Computed values

Ge-centred dangling bond with Si₂Ge back-bonds near the SiO2/Si0.5Ge0.5(001) interface with Si0.5Ge0.5 at its own relaxed lattice constant, 0.5 Å into the Si0.5Ge0.5 from interface 2, total charge 0, reaction: Ge• + H2O → Ge-OH + H | RPBE (remark: one path at one site in one model; the released atom ends up bonded, not free; not checked against measurements) | relative energy of the initial state (zero: separated neutral dangling bond and H2O gas molecule): 0.38 eV | relative energy of the transition state (zero: separated neutral dangling bond and H2O gas molecule): 1.48 eV | ΔEFS vs. DB⁰ + H2O(g): 0.77 eV